Calculated properties

Compound	Symmetry	Case	Functional	Remark	Substitution energy [eV]
benitoite-type BaSi₄O₉	-	Au at the Si position (6-fold site), 1 in 8	PBEsol	-	10.0
MoCu₃Se₄	P4̄3m	P at the Se position, 1 in 16	BEEF-vdW	doubtful: it includes the strain energy of another functional's geometry	-0.2
ordered Hf₀.₇₅Zr₀.₂₅S₁.₇₅Se₀.₂₅	P3m1	P at the S position (site 1 of 7), 1 in 28	r2SCAN+D3(BJ)	-	3.0
Mg2HgZn2Se5	I-4m2	I substituting for Se (next to 4 Mg), 1 in 25	HSE06	-	1.9
Ca4BiTe2Br	I4/mmm	Se substituting for Te, 1 in 10	MACE-MPA-0+D3(BJ) (machine-learned potential)	-	-0.8
Cu₂ZnSnSe₄	I4̄2m	Li at the Cu position, 1 in 10	r2SCAN	-	-1.8
RhCoZnGa	F4̄3m	Pb at the Ga position, 1 in 8	AM05	doubtful: it includes the strain energy of another functional's geometry	2.2
D0c Pt₃Al	-	Ta at the Pt position (site 1 of 2), 1 in 24	PBEsol	-	-0.4
Pb4S2SeTe	Pmm2	Bi substituting for Te, 1 in 4	HSE06	doubtful: it includes the strain energy of another functional's geometry	1.7
HfSn2Se6	R-3	P substituting for Se, 1 in 24	rVV10	-	1.5
1T'-TaTe2	C2/m	Sb substituting for Te (site 3 of 3), 1 in 18	rev-vdW-DF2	doubtful: it includes the strain energy of another functional's geometry	0.8
Sc₅Co₂As	Fmmm	Pb at the As position, 1 in 4	r2SCAN	-	1.8
PtTe₂	P3̄m1	Cd at the Pt position, 1 in 9	LDA	doubtful: it includes the strain energy of another functional's geometry	1.3
CsCOF₃	P2₁/c	N at the O position, 1 in 4	r2SCAN+D4	-	5.2
Hf₂Cu₂Ga	P4/mbm	Ge at the Ga position, 1 in 6	r2SCAN+SOC	doubtful: it includes the strain energy of another functional's geometry	-0.1
LaIrSiN	P4/nmm	O at the N position, 1 in 8	HSE06	-	-2.7
LaRu2Zn2C	P4/mmm	N substituting for C, 1 in 4	SOGGA	doubtful: it includes the strain energy of another functional's geometry	-0.8
WAl12	Im-3	V substituting for W, 1 in 4	PBEsol	doubtful	0.0
CdIn₂O₄	I4₁/amd	Bi at the Cd position, 1 in 4	OFR2	doubtful: it includes the strain energy of another functional's geometry	1.1
Pd2Au	I4/mmm	Cd substituting for Au, 1 in 9	PET-OMat-S (machine-learned potential)	-	-0.9
TaB2	P-3m1	Cu substituting for Ta, 1 in 18	r2SCAN	-	2.0
TaTi3C4	Cmmm	Sc substituting for Ti (site 1 of 2), 1 in 12	vdW-DF2	doubtful: it includes the strain energy of another functional's geometry	0.3
CoPdNi₆	Cmmm	Au at the Ni position (site 3 of 3), 1 in 24	SOGGA	doubtful: it includes the strain energy of another functional's geometry	0.7
CaMgSn	P4/nmm	Bi at the Sn position, 1 in 8	PBEsol+D3	doubtful: it includes the strain energy of another functional's geometry	-0.1